First-principles data

rhombohedral InCuO (R-3m) by HSE06 (remark: doubtful: it includes the strain energy of another functional's geometry) => ΔH<sub>f</sub> -0.40 eV/atom
FeRhPdGa (F-43m) by revTPSS (remark: doubtful: it includes the strain energy of another functional's geometry) => ΔH<sub>f</sub> -0.40 eV/atom
cubic RhCo (Pm-3m) by vdW-DF-cx (remark: doubtful: it includes the strain energy of another functional's geometry) => ΔH<sub>f</sub> 0.22 eV/atom
tetragonal Pd<sub>6</sub>TlSb (P4/mmm) by r²SCAN => ΔH<sub>f</sub> -0.34 eV/atom
monoclinic InBi<sub>3</sub>STe<sub>5</sub> (Cm) by LDA (remark: doubtful: it includes the strain energy of another functional's geometry) => ΔH<sub>f</sub> -0.23 eV/atom
ScTa3O9 (Pnma) by PBEsol => ΔH<sub>f</sub> -3.01 eV/atom
cubic strontium hexafluorogermanate (Fm-3m) by r2SCAN-L => ΔH<sub>f</sub> -3.12 eV/atom
triclinic Cd<sub>4</sub>Se<sub>2</sub>STe (P1), P1 chemical order, 80% hetero-pairs by SCAN (remark: doubtful: it includes the strain energy of another functional's geometry) => ΔH<sub>f</sub> -0.64 eV/atom
FeCo3Ni2 (Cmmm) by PBEsol => ΔH<sub>f</sub> 0.00 eV/atom
MnFe8Pd3 (Pmmm) by SevenNet-0 (machine-learned potential) => ΔH<sub>f</sub> -0.01 eV/atom
orthorhombic AgHg<sub>2</sub>InSe<sub>4</sub> (Ama2) by GAM => ΔH<sub>f</sub> -0.21 eV/atom
Ba4PdCuZn2 (P-6m2) by BEEF-vdW => ΔH<sub>f</sub> -0.32 eV/atom